| formula | case | method | remark | result |
|---|---|---|---|---|
| H<sub>2</sub>S adsorbed on an amorphous HfO<sub>2</sub> surface carrying 6.7 F per nm² | intact molecule, surface coverage 0.84 nm^-2 | RPA+rSE@PBEsol//r2SCAN+rVV10 | not checked against measurements; one small patch, and a learned potential made the glass; the surface is metastable, as it has a lower form | binding energy to the surface (negative if bound) -0.83 eV |
| 3-hexyne adsorbed on bare Cu2O(111) | intact molecule, surface coverage 0.81 nm^-2 | rev-vdW-DF2//r2SCAN+rVV10 | the surface is metastable, as it has a lower form; a bond of the surface opens | binding energy to the surface (negative if bound) -1.72 eV |
| chlorine atom bound to the bare molybdenum(110) surface | surface coverage 0.89 /nm² | vdW-DF2 | the same calculation in r2SCAN+rVV10 missed its lab check | binding energy to the surface (negative if bound) -3.87 eV; ΔE<sub>ads</sub> relative to ½ Cl<sub>2</sub>(g) -2.74 eV |
| aniline adsorbed on bare α-quartz SiO2(0001), closed by siloxane bridges | intact molecule, surface coverage 0.70 nm^-2 | rev-vdW-DF2//r2SCAN+rVV10 | not checked against measurements | binding energy to the surface (negative if bound) -0.46 eV |
| SiMe4 adsorbed on bare Ge(100), with buckled dimers (p(2×2)) | coverage 0.78 per nm², intact | rev-vdW-DF2//r2SCAN+rVV10 | the same calculation in r2SCAN+rVV10 missed its lab check | binding energy to the surface (negative if bound) -0.42 eV |
| AlCl3 adsorbed on Si(111), with one Cl on each top Si atom | coverage 0.87 per nm², intact | RPBE-D3//r2SCAN+rVV10 | not checked against measurements; counts from the monomer, though the vapour can be largely dimers | binding energy to the surface (negative if bound) -0.30 eV |
| H<sub>2</sub>S on Ru(0001) with one hcp-hollow O per four surface Ru atoms in a (2×2) arrangement | intact molecule, surface coverage 0.99 nm^-2 | RPBE | not checked against measurements | binding energy to the surface (negative if bound) -0.63 eV |
| H<sub>2</sub>O adsorbed on the clean α-Al<sub>2</sub>O<sub>3</sub>(0001) surface | intact molecule, surface coverage 0.73 nm^-2 | rev-vdW-DF2//r2SCAN+rVV10 | - | binding energy to the surface (negative if bound) -1.27 eV |